Calculated properties

With PET-OMat-S (machine-learned potential), we obtain for a Ru$_{2}$TiW(110) slab (space group P4/mmm) (8.4 Å thick layer) a surface formation energy of 2.36 J m⁻².
Calculations on a CN$_{2}$Zr$_{3}$(010) slab (space group Immm) (9.2 Å thick layer) with LDA (remark: doubtful: it includes the strain energy of another functional's geometry) yield a surface formation energy of 1.87 J m⁻².
With PBE, we obtain for the (100) surface of Ni2GeSi (space group Pmn21) (6.8 Å film) a surface formation energy of 1.58 J m⁻².
With PBEsol, we obtain for the (110) surface plane of thortveitite (scandium disilicate) (10.2 Å thick layer) a surface formation energy of 0.95 J m⁻².
Calculations on a CdInO$_{4}$Sc(11$\bar{2}$0) slab (space group R3m) (3.4 Å thick layer) with SevenNet-l3i5+D3(BJ) (machine-learned potential) yield a surface formation energy of 1.01 J m⁻².
With PET-OMat-S (machine-learned potential), we obtain for the (11-20) surface of In2PSb (space group R3m) (4.4 Å film) a surface formation energy of 0.31 J m⁻².
With vdW-DF-C09, we obtain for the (110) surface plane of rubidium auride (RbAu) (space group Pm$\bar{3}$m) (14.8 Å thick layer) a surface formation energy of 0.42 J m⁻².
With MEAM (force field), we obtain for the (11-20) surface of NiPd (space group R-3m) (6.7 Å film) a surface formation energy of 1.65 J m⁻².